Calculated properties

crystal	symmetry	system	functional	result
YGaTe	#129	-	r2SCAN+rVV10	bulk modulus K 60 GPa
Rb<sub>2</sub>Co<sub>3</sub>Ga<sub>13</sub>	#51	-	r2SCAN+rVV10	total magnetic moment per atom 0.00 μB/atom
strontium zinc oxide (SrZnO<sub>2</sub>)	#62	-	r²SCAN	minimum directional electron effective mass 0.31 m₀; electron effective mass in the heaviest direction 0.39 m₀; energy separation to the next conduction band at the CBM 1.68 eV; closest approach in energy of the next band to the lowest conduction band in the vicinity of the CBM 1.27 eV; magnitude of the exchange splitting of the conduction band edge 0.00 eV; hole effective mass in the lightest direction 0.84 m₀
Cd2(OH)2ClF	Pmc21	-	HSE	theoretical E<sub>gap</sub> 4.12 eV
Co<sub>2</sub>IrB	#62	-	r²SCAN	modulus of rigidity 59 GPa; E 164 GPa
MgZn<sub>3</sub>Po<sub>4</sub>	#215	-	r2SCAN+rVV10	V/N 32.4 Å³ per atom
Ba<sub>12</sub>PbZn<sub>12</sub>ZrS<sub>28</sub>(100) surface	#87	-	r²SCAN	surface formation energy 0.60 J/m^2
Ca<sub>6</sub>Ni<sub>16</sub>Si<sub>7</sub>	#225	-	r²SCAN	V/N 13.7 Å³ per atom
cerium cobalt silicide CeCo₂Si₂	I4/mmm, no. 139	spin-paired calculation	r²SCAN	formation energy -0.68 eV per atom
Ag<sub>2</sub>GeSe<sub>2</sub>S	#36	-	r2SCAN+rVV10	modulus of rigidity 13 GPa; E 35 GPa
Th<sub>2</sub>MoN<sub>3</sub>	#71	-	r²SCAN	V/N 15.2 Å³ per atom
ZnGa<sub>5</sub>ZrN<sub>7</sub>	#4	-	r²SCAN	V/N 12.0 Å³ per atom
BeSi4O9	Ccc2	-	derived from a search for surface states (r2SCAN)	bulk bandgap retention at the surface with a semilocal functional 92 %
TlPd<sub>2</sub>GaSe<sub>4</sub>	#129	-	HSE	total magnetic moment per atom 0.00 μB/atom
SrMg<sub>16</sub>Zn<sub>15</sub>Te<sub>32</sub>	#111	-	HSEsol	ρ<sub>calc</sub> 4.62 g cm⁻³; energy relative to the most stable decomposition products 37 meV per atom
Sr<sub>2</sub>C<sub>3</sub>	#12	-	r2SCAN+rVV10	formation energy -0.19 eV per atom